First-principles data

- diamond cubic Si (Fd-3m), interstitial C next to interstitial F, charge -1, atom: Si with 1 F at 1.67 Å, 1 C at 1.76 Å and 2 Si at 2.31 to 2.32 Å, 1.7 Å from the defect: r²SCAN ΔSCF (remark: such values missed their lab check; one k-point can split like atoms by about 0.3 eV; the frozen core may make Si's shifts 10 to 20% too large) change in silicon 2p binding energy from its perfect-crystal value 0.27 eV, initial-state component of the silicon 2p XPS chemical shift, referenced to the defect-free host -0.12 eV, final-state relaxation contribution to the Si 2p BE shift from the perfect-lattice value 0.39 eV
- bulk SiGe (F-43m) in which 1.56% of the silicon sites are occupied by indium (impurity density 3.7×10²⁰ cm⁻³), ordered alloy, periodic array of neutral dopants, at the undoped r2SCAN lattice, no spin-orbit coupling: TASK on r²SCAN geometries (remark: the same calculation in HSE06 missed its lab check) theoretical energy gap change of the dopant-free host with an equal number of holes in a homogeneous neutralizing background 0.009 eV, hole optical mass in the jellium-doped pure host at equal carrier density 0.273 m_0, ħω_p (unscreened, undoped host with jellium background, equal hole density) 1.36 eV